DFT results

Calculations on monoclinic InGaS2 [P2_1/m] with GGA-PBEsol yield a calculated minimum direct band gap of 1.234 eV.

With optB86b-vdW, we obtain for Ni substituting for Pd in B2 PdAl [Pm-3m] (1 in 16) a density of states within about 0.4 eV of the Fermi energy of 0.342 states/eV per atom.

With DD-RSH-CAM, we obtain for a neutral vacant Br site in TlI-type TlBr (24 atoms/cell) a calculated largest energy gap near the Fermi level of 1.909 eV, a calculated HOMO-LUMO gap of 0.500 eV, a total spin moment m_s of the cell of 0.989 μ_B and a maximum site-projected spin moment of 0.099 μ_B. Measurements on undoped TlBr (cubic, Pm-3m) find a band gap of 2.68 eV (298 K).

Calculations on a neutral Pt-on-Ir antisite (5-fold site) in tetragonal Zr2Ir3PtSi4 [P-4m2] (30 atoms/cell) with r²SCAN yield a density of states within about 0.4 eV of the Fermi energy of 0.347 states/eV per atom.

With r²SCAN, we obtain for a neutral Al vacancy (next to 1 P and 3 Sb) in In3Al2P4Sb [Cm] (30-atom cell, from the pure elements) an E_form of 2.91 eV.

Calculations on a Mo substitutional on Al in MoSi2-type Au2Al (site fraction 1/9) with r²SCAN yield a substitutional energy of 1.68 eV.

Calculations on a vanadium substitutional on Mo in tetragonal Al2MoO6 [P4_2/mnm] (site fraction 1/4) with r²SCAN yield a substitutional energy of 0.58 eV.

With r²SCAN, we obtain for tetragonal ZrWCoSi2 [I-4m2] a density of states within about 0.4 eV of the Fermi energy of 0.608 states/eV per atom, a degree of spin polarisation around E_F of -14.98 % and a maximum site-projected spin moment of 1.565 μ_B.